Compound; Space group; Case; Method; Remark; Result
NbWS2Se2; Cm, no. 8; ultrathin sheet, 2 layers thick; PBE+D3(BJ); doubtful; work function 5.38 eV
C54 TiSi2; Fddd, no. 70; (001) surface, t_film = 12.8 Å; PET-MAD-S 1.6 (machine-learned potential); -; surface energy per unit area 1.94 J/m2
Cd3HgTe4; P-43m, no. 215; -; PET-OMAD-S (machine-learned potential); -; ΘD (elastic) 144.3 K
TiMoN2O2; C2/m, no. 12; (001) surface, t_film = 6.3 Å; optB88-vdW; doubtful: it includes the strain energy of another functional's geometry; surface energy per unit area 0.80 J/m2
InGaNAs; P3m1; -; PET-OMat-S (machine-learned potential); -; volume 19.5 A^3/atom
HgZnSe2; P3m1; (11-20) surface, 8.3 Å film; HSE03; -; E_vac − E_CBM 4.14 eV
HfTi2N3; P-3m1, no. 164; -; DFT (PBEsol); -; "a-axis length 3.060 Å; cell parameter along the c axis 7.424 Å"
KNaBiNbO6; F-43m, no. 216; -; MACE-MPA-0+D3(BJ) (machine-learned potential); -; formation enthalpy -1.95 eV per atom